## Zr2Co2Ga [Immm]
r2SCAN + spin-orbit coupling results
m_orb(Zr) for M ∥ b: -0.012 μ_B
orbital moment per Zr atom (M ∥ a): -0.010 μ_B

## TiCo6As4 [P-6m2]
r2SCAN + spin-orbit coupling results
orbital moment per Ti atom (M ∥ a): -0.004 μ_B

## RbGdO2 [R-3m]
r2SCAN + spin-orbit coupling results
orbital moment per Gd atom (M ∥ a): 0.016 μ_B
orbital magnetic moment of gadolinium with spins along [0.16 0.32 1]: 0.018 μ_B

## Sc2TiCo2 [C2/c]
r2SCAN + spin-orbit coupling results
orbital magnetic moment of scandium with spins along [0.07 0 1]: -0.002 μ_B
orbital magnetic moment of cobalt with spins along [0.07 0 1]: 0.015 μ_B
m_orb(Sc) for M ∥ b: 0.000 μ_B
m_orb(Co) for M ∥ b: 0.012 μ_B

## NiRhIrPt [P4mm]
r2SCAN + spin-orbit coupling results
orbital moment per Ni atom (M ∥ c): 0.031 μ_B
m_orb(Ni) for M ∥ [110]: 0.013 μ_B
m_orb(Rh) for M ∥ [110]: 0.020 μ_B

## VAu8 [I4/mmm]
r2SCAN + spin-orbit coupling results
orbital moment per V atom (M ∥ a): 0.061 μ_B
orbital magnetic moment of vanadium with spins along [0 −0.54 1]: 0.034 μ_B

## Co5Pt4 [I4/mmm]
r2SCAN + spin-orbit coupling results
orbital moment per Pt atom (M ∥ c): 0.092 μ_B
orbital moment per Pt atom (M ∥ a): 0.090 μ_B

## Ni3Pd3Pt [R-3]
r2SCAN + spin-orbit coupling results
orbital moment per Pd atom (M ∥ c): 0.020 μ_B
orbital moment per Pd atom (M ∥ a): 0.023 μ_B

## HfTiMnCo [P4mm]
r2SCAN + spin-orbit coupling results
m_orb(Mn) for M ∥ [110]: 0.000 μ_B
m_orb(Co) for M ∥ [110]: 0.045 μ_B

## Hf3Zr3VBi2 [P-62m]
r2SCAN + spin-orbit coupling results
orbital moment per Hf atom (M ∥ c): -0.023 μ_B
m_orb(Hf) for M ∥ [210]: -0.011 μ_B

## Y3FeCo6Ni2 [R-3m]
r2SCAN + spin-orbit coupling results
orbital moment per Fe atom (M ∥ c): 0.056 μ_B

## Sc3TiFe8 [R3m]
r2SCAN + spin-orbit coupling results
orbital moment per Ti atom (M ∥ c): -0.020 μ_B
orbital moment per Ti atom (M ∥ a): -0.020 μ_B

## LaMnOSe2 [C2/m]
r2SCAN + spin-orbit coupling results
m_orb(La) for M ∥ [301]: -0.002 μ_B
m_orb(La) for M ∥ b: -0.002 μ_B

## Fe2HfSb [Fm-3m]
r2SCAN + spin-orbit coupling results
orbital moment per Fe atom (M ∥ c): 0.056 μ_B
orbital moment per Fe atom (M ∥ a): 0.048 μ_B

## Cr6GaAl [Pm-3]
r2SCAN + spin-orbit coupling results
m_orb(Cr) for M ∥ [111]: -0.011 μ_B
m_orb(Cr) for M ∥ [2 −1 −1]: -0.011 μ_B

## FeGeSbO6 [P-31c]
r2SCAN + spin-orbit coupling results
orbital moment per Fe atom (M ∥ c): 0.014 μ_B
m_orb(Fe) for M ∥ [1 −1 0]: 0.017 μ_B

## Li3MnRuO6 [C2]
r2SCAN + spin-orbit coupling results
m_orb(Mn) for M ∥ [104]: -0.013 μ_B
m_orb(Ru) for M ∥ [104]: -0.015 μ_B
m_orb(Mn) for M ∥ b: -0.013 μ_B
m_orb(Ru) for M ∥ b: -0.011 μ_B

## YCr2Fe10 [Immm]
r2SCAN + spin-orbit coupling results
orbital moment per Y atom (M ∥ c): -0.009 μ_B
orbital moment per Cr atom (M ∥ c): -0.030 μ_B
m_orb(Y) for M ∥ b: -0.006 μ_B
m_orb(Cr) for M ∥ b: -0.016 μ_B

## WCoPt6 [C2/m]
r2SCAN + spin-orbit coupling results
orbital magnetic moment of tungsten with spins along [1 0 −0.84]: -0.013 μ_B
orbital magnetic moment of cobalt with spins along [1 0 −0.84]: 0.064 μ_B
m_orb(Co) for M ∥ b: 0.038 μ_B

## Mn2AsP [P-6m2]
r2SCAN + spin-orbit coupling results
orbital moment per Mn atom (M ∥ c): 0.011 μ_B
orbital moment per As atom (M ∥ c): 0.004 μ_B
m_orb(Mn) for M ∥ [120]: 0.015 μ_B
m_orb(As) for M ∥ [120]: 0.005 μ_B

## La4FeSn [Immm]
r2SCAN + spin-orbit coupling results
orbital moment per Fe atom (M ∥ c): 0.032 μ_B
m_orb(Fe) for M ∥ b: 0.033 μ_B

## MnFe [Pmma]
r2SCAN + spin-orbit coupling results
m_orb(Mn) for M ∥ b: 0.006 μ_B
m_orb(Fe) for M ∥ b: 0.048 μ_B
orbital moment per Mn atom (M ∥ a): 0.006 μ_B
orbital moment per Fe atom (M ∥ a): 0.049 μ_B

## Sc2Fe3Pt [P63/mmc]
r2SCAN + spin-orbit coupling results
orbital moment per Sc atom (M ∥ c): -0.041 μ_B
orbital moment per Fe atom (M ∥ c): 0.061 μ_B
orbital moment per Pt atom (M ∥ c): 0.085 μ_B
orbital moment per Sc atom (M ∥ a): -0.013 μ_B
orbital moment per Fe atom (M ∥ a): 0.074 μ_B
orbital moment per Pt atom (M ∥ a): 0.076 μ_B

## CrNiRh [Imm2]
r2SCAN + spin-orbit coupling results
orbital moment per Cr atom (M ∥ c): 0.013 μ_B
orbital moment per Rh atom (M ∥ c): 0.010 μ_B
orbital magnetic moment of chromium with spins along [1 0.78 0]: 0.008 μ_B
orbital magnetic moment of nickel with spins along [1 0.78 0]: 0.012 μ_B
orbital magnetic moment of rhodium with spins along [1 0.78 0]: 0.007 μ_B